Simulation summary

compound	system	method	remark	result
Si-N bond breaking by H2O, with assistance from H3PO4, in the water-solvated Si(CH3)2(NH2)-NHSiH3 cluster model of SiCN	3 extra explicit H2O, [etchant] = 1 M, associative pathway	ωB97M-V/SMD//B3LYP-D4	this method missed its lab check	ΔG of the reactant complex vs. separated reactants (25 °C) -17.4 kJ/mol; first transition-state free energy referenced to the reactants at infinite separation (silicon–oxygen bond formation, 25 °C) 17.1 kJ/mol; free energy of intermediate 1 (adduct) at 25 °C with respect to the separated reactants 5.5 kJ/mol; G(TS2, 2 H transfers) − G(separated reactants) at 25 °C 26.6 kJ/mol; G(INT2, adduct) − G(separated reactants) at 25 °C -30.7 kJ/mol; Gibbs free energy of TS3 (Si-N bond cleavage) relative to the separated reactants at 25 °C -20.4 kJ/mol
the aqueous cleavage of the Ge-O bond of Ge(OH)3-OSiH3 (a cluster model of SiGe's oxide) by OH⁻	3 further explicit waters, etchant at 1 mol/L, associative path	DLPNO-CCSD(T)/CBS//B3LYP-D4 plus ωB97M-V/SMD solvation	this method missed its lab check	ΔG of the reactant complex vs. separated reactants (25 °C) -8.9 kJ/mol; ΔG‡(TS1) vs. separated reactants (Ge–O formation + H transfer, 25 °C) 29.8 kJ/mol; relative Gibbs energy of the intermediate adduct (25 °C, separated reactants taken as zero) -15.6 kJ/mol; Gibbs energy at 25 °C of the second transition state, where the germanium–oxygen bond breaks, referenced to infinitely separated reactants 6.7 kJ/mol; Gibbs energy ΔG of the post-reactive complex relative to the reactants at infinite separation (25 °C) -15.9 kJ/mol
the aqueous cleavage of the Si-O bond of Si(OH)2-O in the ring Si(OH)2O(SiH2O)4 (a cluster model of SiO2) by HF	3 further explicit waters, etchant at 1 mol/L, associative path	ωB97M-V/C-PCM//B3LYP-D4	this method missed its lab check	ΔG of the reactant complex vs. separated reactants (25 °C) 18.3 kJ/mol; ΔG‡(TS1) vs. separated reactants (Si–F formation + H transfer, 25 °C) 55.4 kJ/mol; relative Gibbs energy of the intermediate adduct (25 °C, separated reactants taken as zero) 44.8 kJ/mol; Gibbs free energy of TS2 (Si–O bond cleavage with H transfer) relative to the separated reactants at 25 °C 49.4 kJ/mol; Gibbs energy ΔG of the post-reactive complex relative to the reactants at infinite separation (25 °C) 7.1 kJ/mol
the aqueous cleavage of the Si-N bond of Si(NHSiH3)2(NH2)-NHSiH3 (a cluster model of silicon nitride) by HF2⁻	3 further explicit waters, etchant at 1 mol/L, associative path	PBE0-D3(BJ)/SMD//B3LYP-D4	this method missed its lab check	ΔG of the reactant complex vs. separated reactants (25 °C) 14.8 kJ/mol; first transition-state free energy referenced to the reactants at infinite separation (silicon–fluorine bond formation, 25 °C) 39.4 kJ/mol; free energy of intermediate 1 (adduct) at 25 °C with respect to the separated reactants -23.0 kJ/mol; G(TS2, 2 H transfers) − G(separated reactants) at 25 °C 44.9 kJ/mol; G(INT2, adduct) − G(separated reactants) at 25 °C 45.6 kJ/mol; Gibbs free energy change for forming the third intermediate (adduct) from the isolated reactants at 25 °C 15.8 kJ/mol
Si–Si scission by aqueous HF/CH3COOH in Si(SiH3)F2-SiH3 (Si cluster model)	3 extra explicit H2O, [preassociated etchant] = 1 M, associative mechanism	LC-ωPBE-D3(BJ)/SMD//B3LYP-D4	this method missed its lab check	ΔG of the reactant complex vs. separated reactants (25 °C) 18.7 kJ/mol; free energy of activation from the separated reactants to the first transition state at 25 °C (Si–F bond formation with 2 hydrogen transfers) 22.0 kJ/mol; free energy of intermediate 1 (adduct) at 25 °C with respect to the separated reactants 8.9 kJ/mol; Gibbs free energy change at 25 °C from the separated reactants to the second intermediate, with the bond broken and a new group bonded to the central atom 89.7 kJ/mol; Gibbs energy ΔG of the post-reactive complex relative to the reactants at infinite separation (25 °C) -98.3 kJ/mol
aqueous-phase Si–H bond scission by H2O with NH3 assistance in the Si model cluster SiH(SiH3)2-H	3 extra explicit H2O, [etchant] = 1 M, associative pathway	DLPNO-CCSD(T)/CBS//B3LYP-D4 plus ωB97M-V/SMD solvation	this method missed its lab check	ΔG of the reactant complex vs. separated reactants (25 °C) 30.1 kJ/mol; ΔG‡(TS1) vs. separated reactants (Si–O formation + H transfer, 25 °C) 92.3 kJ/mol; relative Gibbs energy of the intermediate adduct (25 °C, separated reactants taken as zero) 87.1 kJ/mol; G(TS2) − G(separated reactants) for the Si–H bond-breaking and H-transfer step at 25 °C 106.5 kJ/mol; Gibbs energy ΔG of the post-reactive complex relative to the reactants at infinite separation (25 °C) -20.0 kJ/mol
HCl-assisted H2O2 oxidation of the Si-Si bond of the Si model cluster SiH(SiH3)2-SiH3 in aqueous solution	3 additional explicit water molecules, 1 M preassociated etchant, single-step oxidation	LC-ωPBE-D3(BJ)/SMD//B3LYP-D4	this method missed its lab check	ΔG of the reactant complex vs. separated reactants (25 °C) 29.6 kJ/mol; Gibbs energy of the transition state relative to the separated reactants (2 Si-O bonds form, Si-Si breaks, O-O breaks and H transfer, 25 °C) 166.5 kJ/mol; Gibbs energy ΔG of the post-reactive complex relative to the reactants at infinite separation (25 °C) -448.9 kJ/mol
cleavage of the Si–O bond of SiH3-OH by F⁻ in water	3 extra explicit H2O, [etchant] = 1 M, associative pathway	LC-ωPBE-D3(BJ)/SMD//B3LYP-D4	this method missed its lab check	ΔG of the reactant complex vs. separated reactants (25 °C) 24.3 kJ/mol; first transition-state free energy referenced to the reactants at infinite separation (silicon–fluorine bond formation, 25 °C) 50.5 kJ/mol; relative Gibbs energy of the intermediate adduct (25 °C, separated reactants taken as zero) 35.3 kJ/mol; Gibbs energy ΔG of the post-reactive complex relative to the reactants at infinite separation (25 °C) 36.5 kJ/mol